DFT results

the aqueous cleavage of the Si-N bond of SiF3-N(SiH3)2 (a cluster model of silicon nitride) by acetic acid, 3 further explicit waters, etchant at 1 mol/L, associative path by PBE0-D3(BJ)/SMD//B3LYP-D4 (remark: this method missed its lab check; the change with temperature is unreliable; another of the molecules may react from a side branch more easily; ωB97M-V's Si-N barriers are far below those from measured etch rates) → log10(k$_{Eyring}$/s⁻¹) per bond at 80 °C with 1 mol/L etchant 4.5
beta-Si3N4 (space group P63/m), O on N's site next to Si on N's site, charge -1, spin 1/2, on the N site with 3 Si at a mean 1.74 Å and the N site with 3 Si at a mean 1.74 Å, about C1 symmetry, nucleus: N with 3 Si at 1.65 to 1.75 Å, 1.75 Å from the atom with the most spin by r2SCAN on HSE06 geometries (remark: in a test radical the isotropic part was over 25% off the all-electron value) → ¹⁴N isotropic hyperfine coupling constant 10.4 MHz, ¹⁴N anisotropic hyperfine constant b (A∥ = a + 2b) 1.87 MHz
bare (111)-oriented rhodium surface, ordered monolayer of the sulfonic acid C18H38O3S (R-SO3H → RSO3* + ½ H2, R = octadecyl), 4.02 molecules per nm², 1 per cell by optB88-vdW on rev-vdW-DF2 geometries (remark: this kind of calculation missed its lab check; such changes were mostly too negative; noisy by about 0.05 eV) → work function change upon coating -2.63 eV
clean 4H-SiC (11-20), C atom (bonded to 3 H and C) of intact adsorbed acetic acid, coverage 0.93 per nm² by PBEsol ΔSCF on r2SCAN+rVV10 geometries (remark: not checked against measurements; at best metastable, as a reacted form is lower) → C 1s binding energy shift relative to C bonded to 3 H and C in gas-phase AcOH -1.54 eV
amorphous In-Ga-Zn-O (In:Ga:Zn = 2:1:3), In atom (bonded to 6 O; 2.80 Å from the defect) at interstitial H (charge -1; as a hydroxyl; nearest metals Zn at 2.5 Å, Zn at 2.6 Å, In at 2.8 Å, Ga at 3.0 Å and In at 3.2 Å) by r2SCAN (remark: not checked against measurements; a learned potential made the glass; it may ionize in a larger cell; metals trap two of the electrons, and in HSE06 such forms are almost never as stable as charge +1; includes a lasting rearrangement of the glass; without the cell's charged background, about 0.2 eV higher per unit of positive charge; with the core hole its sign may differ) → In 1s binding energy shift in the initial-state approximation, relative to the In mean in the pristine film 0.15 eV, In 1s binding energy shift in the initial-state approximation, relative to the same atom without the defect 0.03 eV
fluorinated α-Al$_2$O$_3$(0001) with 15.3 F/nm², reaction Al* + 3 F* + 2 iPrOH(g) → Al vacancy + AlF(OiPr)2(g) + 2 HF(g) at a top Al atom (originally bonded to 3 O and 3 F), 1.37 nm² cell by ωB97M-V//r2SCAN+rVV10 (remark: r2SCAN+rVV10 missed its lab check on which materials etch) → energy of the overall reaction per atom removed 5.58 eV
Mn segregated to a substitutional site at the Σ5 (310)[001] STGB in fcc Cu, one Mn atom per 0.20 nm² of boundary, pulled along its normal at 0 K with the lateral lattice held, 40-site bicrystal 3.6 Å across at its narrowest with boundaries 12 Å apart, strain counted from the clean bicrystal's length, tension positive by r2SCAN → normal stress at 18% strain 19.0 GPa
free-standing ZrO$_2$ slab (parent phase: tetragonal P42/nmc, orientation: (100), cation layers: 8), indexed on a 3.6 × 3.6 × 5.2 Å cell, with 3 × (O added as a peroxide) on each face per 37 Å² cell by r2SCAN+rVV10 (remark: not checked against measurements; it may have no barrier to the lower form; only metastable) → relative change in interlayer spacing from the bulk value for cation layers 7 and 8 (layer 1 at the face with the higher vacuum level) -3.3 %
H-terminated Si(111) (one H per surface Si) after addition of 3.5 HCl per nm², recoil ejection of H from the surface, kick along the outward normal to the H atom, which has 1 H-Si bond to the surface and lies 0.20 Å below the highest atom, 1.15 nm² cell at 0 K, one trajectory after a recoil of 4.468 eV by r2SCAN molecular dynamics → H rise (t = 1.88 fs) 0.54 angstrom, H rise (t = 4.04 fs) 1.06 angstrom, H rise (t = 6.77 fs) 1.56 angstrom, H rise (t = 10.32 fs) 2.01 angstrom, H rise (t = 16.21 fs) 2.53 angstrom
amorphous In-Ga-Zn-O (In:Ga:Zn = 5:1:6), O atom (bonded to 2 In and 1 Ga at 1.85 to 2.17 Å), defect-free, quenched sample 6 by r2SCAN with semicore states (remark: such values missed their lab check; a learned potential made the glass) → ¹⁷O quadrupolar coupling constant C_Q 3.29 MHz
TiN(111) with a complete NH monolayer at the would-be N positions, N atom (in C4H13N2Si; bonded to 2 C and Si; accepting an H bond from N; one of 2 alike) of the adsorbed product of the step N-H* + SiH(NMe2)3 → N-SiH(NMe2)2* + HNMe2, coverage 1.08 per nm² by r2SCAN on r2SCAN+rVV10 geometries (remark: an idealized termination; the product may have lower forms; the hole is probably overscreened in this small cell) → QTAIM charge of N in the presence of the core hole, including the hole's charge -1.31 e, gain in QTAIM electron population of the adsorbate due to the core hole (exaggerates the charge transfer) 0.39
SiO$_2$(101) surface (α-cristobalite) bearing 4.9 OH/nm² as single silanols, reaction O-VO(OiPr)2* + H2O → O-VO(OH)(OiPr)* + iPrOH (co-reactant's ligand exchange; following O-H* + VO(OiPr)3 → O-VO(OiPr)2* + iPrOH; the grafted V is bonded to one O of the surface), 1.63 nm² cell by r2SCAN+rVV10 (remark: not checked against measurements; the reference surface relaxed to a lower form) → adsorption energy prior to reaction, negative for binding -0.69 eV, energy change on going from the separated reactants to the separated products 0.37 eV, energy of the separated products relative to the separated reactants, at the best site found 0.28 eV, energy of reaction from isolated reactants to adsorbed products, before any product desorbs -0.48 eV, E$_{des}$ of the gaseous product 0.85 eV